Computed values

β-gallium oxide (C2/m), Ca_Ga-Ti_Ga complex, most favourable atomic arrangement for each defect charge
functional: HSE06
remark: the supercell may bias an open shell's anisotropy; not checked against measurements
min eig(Pij), elastic dipole tensor, q = +1, EF − E_VBM = 0 (positive for expansion): 12.3 eV
middle principal elastic dipole moment at charge +1, Fermi level at VBM (sign convention: positive expands the crystal): 16.9 eV
most positive principal value of the elastic dipole tensor for charge state +1, Fermi level pinned at the VBM (positive for an expansive defect): 19.0 eV

zircon-type hafnium silicate, Y_Hf-Y_Hf complex, most favourable atomic arrangement for each defect charge
functional: HSEsol
remark: the supercell may bias an open shell's anisotropy; not checked against measurements
min eig(Pij), elastic dipole tensor, q = -1, EF − E_VBM = 0 (positive for expansion): 24.7 eV
middle principal elastic dipole moment at charge -1, Fermi level at VBM (sign convention: positive expands the crystal): 27.1 eV
most positive principal value of the elastic dipole tensor for charge state -1, Fermi level pinned at the VBM (positive for an expansive defect): 28.2 eV